Calculated properties

Formula, Symmetry, Theory, Remark, net magnetization [μ_B/atom]
Sc5Se4S, I4/m, r2SCAN, -, 0.00
CsCuF4, "I4/mcm, no. 140", r2SCAN+U, -, 0.00
Ag2HgSe2, "P21/c, no. 14", r2SCAN+rVV10, -, 0.00
CrFe3B2, "Fmm2, no. 42", r2SCAN, -, 1.21
GaGeS, "P-3m1, no. 164", r2SCAN+rVV10, -, 0.00
HfZr7N8, "Fm-3m, no. 225", r2SCAN, -, 0.00
RbCeTe2, R-3m, r2SCAN, -, 0.00
La3Tb, "I4/mmm, no. 139", r2SCAN, 4f moments left out, 0.00